First-principles data

Within PBEsol with a finer k-mesh on r2SCAN+rVV10 geometries, a wurtzite-structured ZnO(0001) thin film with titanium (0001) top and bottom electrodes shorted together (8-cation-plane film, A3 (hcp) Ti strained to the film's in-plane lattice, single domain) (remark: the same calculation in r2SCAN+rVV10 missed its lab check; an electrode reconstructed; an interface reacted; carriers spilled into the film in r2SCAN+rVV10, so barriers and fields reflect a pinned band edge, not the interface; includes any change in the interface's bonding) is found to have a change in electron barrier height on polarisation reversal (pointing away from the electrode minus towards it) of -0.42 eV.
Within PBEsol on r2SCAN+rVV10 geometries, a ferroelectric Pca2_1 HfO2(111) film sandwiched between Ru(0001) electrodes under short-circuit conditions (6 cation planes thick, hcp Ru strained to fit the film, abrupt single-domain model, polarization counted from cubic fluorite, with 1 O removed for each outermost cation at its top interface, at the top electrode) (remark: the same calculation in r2SCAN+rVV10 missed its lab check; includes any change in the interface's bonding) is found to have a change in electron barrier height on polarisation reversal (pointing away from the electrode minus towards it) of 0.23 eV.
Within PBEsol on r2SCAN+rVV10 geometries, a shorted capacitor of wurtzite AlN (0001) between Ru(0001) electrodes (8 cation planes thick, hcp Ru strained to fit the film, abrupt single-domain model, with 2/3 N added for each outermost cation at its top interface, at the top electrode) (remark: the same calculation in r2SCAN+rVV10 missed its lab check; includes any change in the interface's bonding) is found to have a change in electron barrier height on polarisation reversal (pointing away from the electrode minus towards it) of -1.16 eV.
a shorted capacitor of wurtzite ZnO (0001) between Cu(111) electrodes (8 cation planes thick, fcc Cu strained to fit the film, abrupt single-domain model) was studied in PBEsol with a finer k-mesh on r2SCAN+rVV10 geometries (remark: the same calculation in r2SCAN+rVV10 missed its lab check; sensitive to the k-mesh; a band edge is near the Fermi level in r2SCAN+rVV10, so carriers may spill into the film; includes any change in the interface's bonding), where its change in electron barrier height on polarisation reversal (pointing away from the electrode minus towards it) equals -0.27 eV.
ferroelectric orthorhombic (Pca2_1) Hf0.5Zr0.5O2(111) sandwiched between short-circuited Ir(111) electrodes (6 cation planes thick, ordered alloy, fcc Ir strained to fit the film, abrupt single-domain model, polarization counted from cubic fluorite, with 1/2 O removed and 1/2 N added for each outermost cation at its top interface, at the top electrode) was studied in TASK on r2SCAN+rVV10 geometries (remark: the same calculation in r2SCAN+rVV10 missed its lab check; includes any change in the interface's bonding), where its change in electron barrier height on polarisation reversal (pointing away from the electrode minus towards it) equals 0.28 eV.
a shorted capacitor of wurtzite Al0.67Sc0.33N (0001) on Ti-ended TiN(111) and under W(110) (8 cation planes thick, ordered alloy with zigzag chains of the rarer cation, rock-salt TiN and bcc W strained to fit the film, abrupt single-domain model, at the bottom electrode) was studied in PBEsol with a finer k-mesh on r2SCAN+rVV10 geometries (remark: the same calculation in r2SCAN+rVV10 missed its lab check; the bottom electrode is strained by up to 5.6%; includes any change in the interface's bonding), where its change in electron barrier height on polarisation reversal (pointing away from the electrode minus towards it) equals -0.99 eV.
Within PBEsol with a finer k-mesh on r2SCAN+rVV10 geometries, a shorted capacitor of wurtzite Al0.67Sc0.33N (0001) between Co(0001) electrodes (8 cation planes thick, ordered alloy with zigzag chains of the rarer cation, hcp Co strained to fit the film, abrupt single-domain model) (remark: the same calculation in r2SCAN+rVV10 missed its lab check; an electrode reconstructed; includes any change in the interface's bonding) is found to have a change in electron barrier height on polarisation reversal (pointing away from the electrode minus towards it) of -0.09 eV.
Within PBEsol on r2SCAN+rVV10 geometries, the Mo(110)/w-Al0.67Sc0.33N(0001)/Mo(110) capacitor in short circuit (8 cation planes thick, ordered alloy with zigzag chains of the rarer cation, bcc Mo strained to fit the film, abrupt single-domain model, with Al in place of all the outermost cations at its top interface, at the top electrode) (remark: the same calculation in r2SCAN+rVV10 missed its lab check; includes any change in the interface's bonding) is found to have a change in electron barrier height on polarisation reversal (pointing away from the electrode minus towards it) of -0.35 eV.
Within r2SCAN+rVV10, the Cr(001)/w-AlN(0001)/Cr(001) capacitor in short circuit (single-domain film of 8 cation layers, sharp interfaces, bcc Cr electrodes strained to the film lattice) (remark: this method missed its lab check; sensitive to spin; includes any change in the interface's bonding) is found to have a change in electron barrier height on polarisation reversal (pointing away from the electrode minus towards it) of -0.01 eV and an effective screening length of 0.000 Å.
Within spin-polarized r2SCAN+rVV10 on geometries relaxed without spin, a shorted capacitor of tetragonal (P4mm) PbZr0.5Ti0.5O3 (001) between Co-ended CoAl(001) electrodes (17 cation planes thick, ending in PbO, ordered alloy, CsCl-type CoAl strained to fit the film, abrupt single-domain model) (remark: the same calculation in r2SCAN+rVV10 missed its lab check; sensitive to spin; includes any change in the interface's bonding) is found to have a change in electron barrier height on polarisation reversal (pointing away from the electrode minus towards it) of 0.25 eV.
Within spin-polarized r2SCAN+rVV10 on geometries relaxed without spin, a zero-bias (short-circuit) wurtzite GaN(0001) capacitor with two SrO-terminated SrNbO3(001) contacts (abrupt single-domain model, 8 cation planes across the film, cubic perovskite SrNbO3 lattice-matched to the film by strain) (remark: the same calculation in r2SCAN+rVV10 missed its lab check; an electrode reconstructed; carriers spilled into the film in r2SCAN+rVV10, so barriers and fields reflect a pinned band edge, not the interface; includes any change in the interface's bonding) is found to have a change in electron barrier height on polarisation reversal (pointing away from the electrode minus towards it) of 2.77 eV.
a Pca2_1 Hf0.5Zr0.5O2(001) ferroelectric capacitor with RuAl(110) top and bottom electrodes in short circuit (8 cation planes thick, ordered alloy, CsCl-type RuAl strained to fit the film, abrupt single-domain model, polarization counted from cubic fluorite, with 1/2 N added for each outermost cation at its top interface, at the top electrode) was studied in PBEsol on r2SCAN+rVV10 geometries (remark: the same calculation in r2SCAN+rVV10 missed its lab check; includes any change in the interface's bonding), where its change in electron barrier height on polarisation reversal (pointing away from the electrode minus towards it) equals 0.28 eV.
a shorted metal-ferroelectric-metal structure of Pca2_1 ZrO2(001) with Ti-terminated TiN(111) as top and bottom electrodes (8 cation planes thick, rock-salt TiN strained to fit the film, abrupt single-domain model, polarization counted from cubic fluorite, with 1/2 F added for each outermost cation at its top interface, at the top electrode) was studied in PBEsol with a finer k-mesh on r2SCAN+rVV10 geometries (remark: the same calculation in r2SCAN+rVV10 missed its lab check; a band edge is near the Fermi level in r2SCAN+rVV10, so carriers may spill into the film; electrons in the film probably pin an interface's barrier; includes any change in the interface's bonding), where its change in electron barrier height on polarisation reversal (pointing away from the electrode minus towards it) equals -0.08 eV.
a shorted metal-ferroelectric-metal structure of Pca2_1 Hf0.5Zr0.5O2(001) with Ta-terminated TaN(111) as top and bottom electrodes (t_FE = 10 cation layers, ordered cations, B1-TaN strained to the FE lattice, abrupt monodomain model, P vs. cubic fluorite) was studied in LDA on r2SCAN+rVV10 geometries (remark: the same calculation in r2SCAN+rVV10 missed its lab check; an electrode reconstructed; includes any change in the interface's bonding), where its change in electron barrier height on polarisation reversal (pointing away from the electrode minus towards it) equals -0.71 eV.
Within LDA on r2SCAN+rVV10 geometries, a short-circuited TiC(111)/ZnO(0001)/TiC(111) capacitor with a wurtzite film and Ti-terminated electrodes (single-domain film of 8 cation layers, rocksalt TiC strained to the film lattice) (remark: the same calculation in r2SCAN+rVV10 missed its lab check; the electrode is strained by up to 5.7%; an interface reacted; sensitive to the k-mesh; a band edge is near the Fermi level in r2SCAN+rVV10, so carriers may spill into the film; includes any change in the interface's bonding) is found to have a change in electron barrier height on polarisation reversal (pointing away from the electrode minus towards it) of -1.38 eV.
Within PBEsol on r2SCAN+rVV10 geometries, a ferroelectric Pca2_1 ZrO2(001) film sandwiched between W(110) electrodes under short-circuit conditions (8 cation planes thick, bcc W strained to fit the film, abrupt single-domain model, polarization counted from cubic fluorite, with 1/2 O removed for each outermost cation at its top interface, at the top electrode) (remark: the same calculation in r2SCAN+rVV10 missed its lab check; includes any change in the interface's bonding) is found to have a change in electron barrier height on polarisation reversal (pointing away from the electrode minus towards it) of 0.03 eV.
a shorted capacitor of wurtzite Al0.67Sc0.33N (0001) between Pt(111) electrodes (8 cation planes thick, ordered alloy with zigzag chains of the rarer cation, fcc Pt strained to fit the film, single domain, with In in place of all the outermost cations at its top interface, at the bottom electrode) was studied in RPBE on r2SCAN+rVV10 geometries (remark: the same calculation in r2SCAN+rVV10 missed its lab check; a band edge is near the Fermi level in r2SCAN+rVV10, so carriers may spill into the film; an interface reacted; includes any change in the interface's bonding), where its change in electron barrier height on polarisation reversal (pointing away from the electrode minus towards it) equals -0.03 eV.
Within TASK on r2SCAN+rVV10 geometries, a shorted metal-ferroelectric-metal structure of Pca2_1 Hf0.5Zr0.5O2(001) with N-terminated TiN(111) as top and bottom electrodes (8 cation planes thick, ordered alloy, rock-salt TiN strained to fit the film, abrupt single-domain model, polarization counted from cubic fluorite, with 1/2 O removed for each outermost cation at its top interface, at the bottom electrode) (remark: the same calculation in r2SCAN+rVV10 missed its lab check; an electrode reconstructed; includes any change in the interface's bonding) is found to have a change in electron barrier height on polarisation reversal (pointing away from the electrode minus towards it) of -1.92 eV.
Within r2SCAN+rVV10, a Pca2_1 HfO2(001) ferroelectric capacitor with RuAl(110) top and bottom electrodes in short circuit (single-domain slab with 8 cation planes, RuAl in the CsCl structure strained to fit it, atomically abrupt interfaces, polarization measured from the cubic fluorite structure) (remark: this method missed its lab check; includes any change in the interface's bonding) is found to have a change in electron barrier height on polarisation reversal (pointing away from the electrode minus towards it) of -0.66 eV and an effective screening length of -0.047 Å.
a shorted PbTiO3-based FeCAP (P4mm phase, (001) orientation) with Ir(001) electrodes (16 cation planes thick, ending in TiO2 below and PbO above, fcc Ir strained to fit the film, abrupt single-domain model, at the bottom electrode) was studied in PBEsol with a finer k-mesh on r2SCAN+rVV10 geometries (remark: the same calculation in r2SCAN+rVV10 missed its lab check; carriers spilled into the film in r2SCAN+rVV10, so barriers and fields reflect a pinned band edge, not the interface; includes any change in the interface's bonding), where its change in electron barrier height on polarisation reversal (pointing away from the electrode minus towards it) equals 0.96 eV.